DFT results

Compound, Space group, Case, Method, Remark, Calculated band gap [eV], measured
NaLiH2Se2, Pnn2, -, DFT (LDA), -, 2.44, -
La2Pd4Pt2Ga, C2/m, -, hybrid DFT (HSE06), -, 0.00, -
Y3Au2Al, P4/mmm, -, hybrid DFT (HSE06), -, 0.00, -
Ba2Ca2Au4BiSb3, Cm, -, DFT (PBEsol), -, 0.00, -
USn3, Pm-3m, "(111) slab, 7.9-Å-thick slab", hybrid DFT (HSE06), not the ground state, 0.00, "bulk USn3 (Pm-3m): band gap = 0 eV (a metal, no gap)"
CaBe2N2, I4/mcm, -, hybrid DFT (HSE06), -, 3.67, -
monoclinic AlNbO4, -, "(110) slab, 3.6-Å-thick slab", DFT (r2SCAN), -, 4.22, -
baryte (BaSO4), -, "(100) slab, 8.8-Å-thick slab", HSE12+SOC, -, 6.69, -
Sr2Ni2Pd4Sn, C2, -, hybrid DFT (HSE06), -, 0.00, -
SnSc2Te4, F222, -, rSCAN, -, 0.44, -
Pd2Al, -, "(001)-oriented slab, around 15 Å in thickness", vdW-DF3-opt1, -, 0.00, -
MgZn4SeS4, Cm, -, DFT (r2SCAN), -, 2.24, -
Au2Ag8In, C2/m, "(001) slab, 18.7-Å-thick slab", hybrid DFT (HSE06), -, 0.00, -
Pd5Au2Zn2, C2/m, "(010) surface, 6.0 Å film", hybrid DFT (HSE06), -, 0.00, -
Rb2CuTaSe4, Fddd, "(010) slab, 17.3-Å-thick slab", HISS, -, 2.55, -
Hf3ZrO8, P-42m, -, hybrid DFT (HSE06), -, 5.66, -
Hf3TiS3Se5, Pm, -, HSE06+D3(BJ), -, 0.90, -
Sc3Rh2, -, "(0001)-oriented slab, ~11 Å thick, outermost Sc replaced by Lu", DFT (r2SCAN), -, 0.00, -
Bi2In2Sb2Te9, Cm, "2D form, 1L", DFT (r2SCAN), -, 0.43, -
Nb10Ge7, P-31m, "(11-20) slab, 7.8-Å-thick slab", HSE12s, -, 0.00, -
MgIr2Zn6, -, "(11-20) film, about 7 Å thick ({10-10} on the underlying hexagonal axes), with Cd for the outermost Zn", HISS+SOC, -, 0.00, -
Ti8Al, I4/mmm, "(001) slab, 7.9-Å-thick slab", DFT (PBEsol), -, 0.00, -
Rh5Zn4Si, P4/mmm, "(110) slab, 8.3-Å-thick slab", rev-vdW-DF2, -, 0.00, -
Fe2ZnAl, P4/mmm, -, DFT (PBEsol), -, 0.00, -